DFT results

rVV10 run on Y4SbBi3 (Pm-3m, #221) (remark: doubtful: it includes the strain energy of another functional's geometry) finished: formation energy = -0.95 eV/atom
GGA-PBE run on Na2BiSbS3Te (Cm, #8), (2+2) SL finished: formation energy = -0.63 eV/atom
r²SCAN run on CsSnClIBr (P4/mmm, #123), (2+2) SL finished: crystallographic density Dx = 3.990 g cm⁻³, mean NN distance = 3.128 angstrom, cell parameter a = 6.095 angstrom, lattice parameter c = 22.13 angstrom, average distance d_avg from I to the 2 nearest atoms = 3.048 angstrom, average distance d_avg from Br to the 2 nearest atoms = 3.047 angstrom
GGA-PBE run on ordered ZnSe0.25S0.25Te0.5 (P3m1, #156), (1+1) SL finished: mean atomic volume = 25.5 Å³/atom
PET-OMAD-S (machine-learned potential) run on ordered Cd0.5Zn0.25Hg0.25S0.5Se0.5 (P3m1, #156), (3+3) SL finished: formation energy = -0.52 eV/atom
PET-OMat-S (machine-learned potential) run on CsRbSe (P4/mmm, #123), (2+2) SL finished: formation energy = -1.07 eV/atom
DFT-LDA run on ordered ZnTe0.25Se0.25S0.5 (Cm, #8), (1+1) SL finished: computed energy band gap = 0.85 eV
GGA-PBEsol run on CaMgAsBr (Pmm2, #25) finished: hole eff. mass (directional harmonic avg.) = 1.875 m_0
BLYP run on ordered Mg0.5Cd0.5Te (P-4m2, #115) finished: hole eff. mass (directional harmonic avg.) = 0.295 m_0
DFT-LDA run on NbSSe, atomically thin sheet finished: density of states within about 0.2 eV of the Fermi energy = 0.906 states/eV per atom
GGA-PBEsol run on ordered Ta0.5Nb0.5N (Imm2, #44), (1+1) SL finished: formation energy = -1.34 eV/atom
r²SCAN+rVV10 run on Ge2Sb2S5, atomically thin sheet, 2L, θ = 0°, S aligned over a deeper S atom finished: ionization potential = 5.42 eV
r²SCAN run on ordered W0.5Mo0.5N (P63/mmc, #194) finished: density of states within about 0.4 eV of the Fermi energy = 0.344 states/eV per atom
PBE+D3(BJ) run on InS, sheet, two layers, turned 180°, S over a hollow finished: conduction band minimum below the vacuum level = 4.74 eV
MACE-MPA-0 (machine-learned potential) run on ordered CuIn0.5Ga0.5O2 (P-6m2, #187), (2+2) SL finished: isotropic shear modulus μ (Hill approximation) = 44.06 GPa, modulus of elasticity (Hill average) = 118.6 GPa, Poisson's ratio (Hill) = 0.346, longitudinal sound velocity vl (polycrystalline) = 5.580 km/s, isotropic aggregate VS = 2.705 km/s, θD from the mean sound velocity = 385.4 K
PET-MAD-S 1.6 (machine-learned potential) run on α-ThSi2-type LaSi2 finished: formation energy = -0.70 eV/atom [experiment: formation enthalpy -183 kJ/mol (298 K)]